First-principles data

rev-vdW-DF2 run on atomic H adsorbed on Si-terminated CoSi2(111) precovered with 2.7 (Cp) per nm², lateral cell area: 1.49 nm² (remark: the search may have missed a lower arrangement of the layer) finished: net Bader charge of the adsorbate = -0.38 e, Δφ on adsorption = -0.02 eV, highest harmonic wavenumber of the adsorbate = 1576 cm⁻¹
HSE06 hybrid DFT run on monoclinic ZrO2 (P21/c, No. 14), pair made of a vacancy on the O sublattice and a La dopant on a Zr site, charge +2, spin 1/2, on the O site with 3 Zr at a mean 2.09 Å, about C1 symmetry, nucleus: Zr with 6 O at 1.98 to 2.15 Å, 2.15 Å from the atom with the most spin (remark: the isotropic part lacks core polarization) finished: ⁹¹Zr anisotropic hyperfine coupling constant b (A∥ = a + 2b) = 0.34 MHz
LAK with a full core hole on r2SCAN geometries run on amorphous Ga2O3, O atom (neighbours Ga at 1.85 Å (which has 4 O), Ga at 1.87 Å (4 O), Ga at 1.93 Å (4 O)), defect-free, quenched sample 6, 1 eV broadening, energy scale calibrated to ZnO's measured peak (remark: not checked against measurements; a learned potential made the glass) finished: σ_peak (O K-edge absorption, 1st of 3 peaks) = 1.11 Mb, oxygen K-edge photoabsorption cross section at peak 2 of 3 = 1.36 Mb, peak absorption cross section σ_peak at the oxygen K edge (3rd peak out of 3) = 0.49 Mb
LDA on r2SCAN+rVV10 geometries run on Mg substituting for Ga at the 180° domain wall on (11-20) in wurtzite GaN, armchair IDB, q = -1, 1 defect per 114 Å² of wall, rigid planar wall motion (remark: not checked against measurements; uncorrected for its images' field, which can attract the wall) finished: Ea for the wall step through the defect, easier direction = 2.191 eV, barrier to the wall stepping through the defect in the less favorable direction = 2.191 eV, overall energy barrier for the domain wall to pass the defect, easier direction = 2.319 eV, maximum cumulative energy rise as the domain wall passes the defect, harder direction = 2.319 eV
HSE06 on r2SCAN geometries run on amorphous Ga-Zn oxide (Ga:Zn = 5:1), O atom (bonded to 2 Ga and 1 Zn; 3.15 Å from the defect) at interstitial H (charge -1; as a hydroxyl; nearest metals Ga at 2.2 Å, Zn at 2.5 Å, Ga at 2.5 Å, Ga at 2.7 Å and Ga at 3.1 Å) (remark: such values missed their lab check; a learned potential made the glass; metals trap two of the electrons; includes a lasting rearrangement of the glass) finished: nuclear quadrupole coupling constant C_Q of ¹⁷O = 4.95 MHz
PBEsol ΔSCF on r2SCAN+rVV10 geometries run on Si(100)-(2×1):H,NH2 with one of each on every dimer and all NH2 along the same edge of the row, surface Si atom (bonded to H and 2 Si, and to C of the adsorbate; 1.6 Å below the adsorbate-free surface's top heavy atom) beside reacted CO2 (inserted into a surface Si-Si bond), surface concentration Γ = 0.85 nm⁻² (remark: other products may be lower) finished: Si 2p3/2 core ionization energy (relative to the vacuum level of the surface with no adsorbate, calibrated using one experimental peak) = 103.93 eV, Si 2p3/2 chemical shift referenced to the substrate's own Si 2p3/2 line = 0.54 eV
optB88-vdW//rev-vdW-DF2 run on reaction cyclo[CCCCHCHCH]* → CCHCHCHCC* on Si/Ti-terminated C54-TiSi2(131) (axes a < b < c) (remark: not checked against measurements) finished: ΔEr (each adsorbed species calculated separately) = -0.13 eV
r2SCAN+rVV10 run on a shorted capacitor of polar (Pca21) Hf0.5Zr0.5O2 (001) between Ta-ended TaN(111) electrodes, 8 cation planes thick, ordered alloy, rock-salt TaN strained to fit the film, abrupt single-domain model, polarization counted from cubic fluorite, with 1/2 N added for each outermost cation at its top interface, polarized toward the top interface (remark: not checked against measurements; an electrode reconstructed; the film became distorted at an interface; an electrode reconstructed in the reference capacitor) finished: ΔΦBn (top interface, vs. stoichiometric interface) = -0.87 eV
TASK run on O vacancy near the interface of an amorphous Al2O3 layer on a MoS2 monolayer, site in the amorphous Al2O3 film, 2.1 Å off interface 1, CN = 3 (Al) (remark: one site in one model; one charge is only metastable; a nearby site is lower; a lower state of another sort isn't counted; includes a wider rearrangement of the stack; not converged with the cell's size; an unsure charge correction; a lower structure may be missing; the same calculation in HSE06 missed its lab check) finished: ε(+2/+1) − E_VBM (monolayer MoS2) = 2.47 eV, ε(+2/0) − E_VBM (monolayer MoS2) = 2.09 eV
ωB97M-V//r2SCAN+rVV10 run on hydroxylated α-cristobalite SiO2(101) with 4.9 single silanols per nm², reaction O-Ni(iPr-amd)* + H2O + H2O → O-Ni(OH)* + HiPr-amd + H2O (co-reactant's ligand exchange; following O-H* + Ni(iPr-amd)2 → O-Ni(iPr-amd)* + HiPr-amd; the grafted Ni is bonded to one O and one OH of the surface; iPr-amd = N,N'-diisopropylacetamidinato), lateral cell area of 1.63 nm² (remark: r2SCAN+rVV10 missed its lab check on barriers; a higher saddle may lie on the way; a spin crossing wasn't calculated; the reference surface isn't in its lowest form; the reference surface relaxed to a lower form) finished: barrier height referenced to the adsorbed state = 0.71 eV, transition-state energy relative to the separated reactants = -0.87 eV, reverse reaction barrier relative to the adsorbed product state = 0.59 eV, Ea,overall incl. desorption (largest energy increase from any state to a later one) = 2.21 eV
r2SCAN-D4//ωB97X-D3(BJ) run on gas-phase dissociative ionization e⁻ + Ga(SMe)3 → Ga(SMe)2 + SMe⁺ (rearranged) + 2 e⁻ (remark: not checked against measurements) finished: 0 K thermochemical threshold energy = 11.21 eV
HSE06 hybrid DFT run on interstitial Zn near a-SiO2 on a-InGaZnO4, model 2, z = 0.7 Å into a-SiO2 (z = 0 at interface 1), nearest bonded atoms 4 O at q = +2 and 4 O at q = 0 (remark: one site in one model; one charge is only metastable; includes a wider rearrangement of the stack; this method missed its lab check; includes rebonding) finished: mass-weighted displacement ΔQ between charge states +2 and 0 = 22.4 amu^½ Å
r2SCAN on r2SCAN+rVV10 geometries run on clean, distorted cubic TaN(100) surface, O atom (in OS; bonded to S, and to Ta of the surface) of reacted SOCl2 (split into OS (on Ta) and 2 × Cl (on Ta)), surface concentration Γ = 0.65 nm⁻² (remark: the thin slab distorts; the surface is metastable, as it has a lower form; other products may be lower) finished: O Bader charge (ground state) = -1.09 e, net Bader charge of the core-ionized oxygen atom, core-hole charge included = -0.71 e, gain in QTAIM electron population of the adsorbate due to the core hole (exaggerates the charge transfer) = 0.75
rev-vdW-DF2 run on the reaction Al(acac)(CH3)2* → Al(acac)(CH3)* + CH3* on Cu(111), acac: acetylacetonate finished: d(Al–C) at the transition state for the bond being cleaved = 2.09 Å, ν_imag of the transition state (magnitude, slab frozen) = 59 cm⁻¹, q_Bader(ads) at the TS = 0.06 e, ZPE correction to Ea,fwd = -0.02 eV
r2SCAN+rVV10 run on HfF4(100) slab, ligand transfer F* + BCl3 → Cl* + BFCl2, which hands Cl to a top Hf atom (originally bonded to 6 F; already with 1 Cl in place of as many F), A = 1.52 nm² per surface cell finished: ZPVE correction to the adsorption energy before reaction = 0.03 eV, zero-point contribution to the reaction energy with reactants and products both at infinite separation = 0.02 eV
r2SCAN+rVV10//rev-vdW-DF2 run on reaction AlCpCl* → AlCl* + (Cp)* on Al/Cu-terminated η2-CuAl(001) (axes b < c < a) (remark: the same calculation in rev-vdW-DF2 missed its lab check) finished: forward activation barrier from the adsorbed reactant = 0.45 eV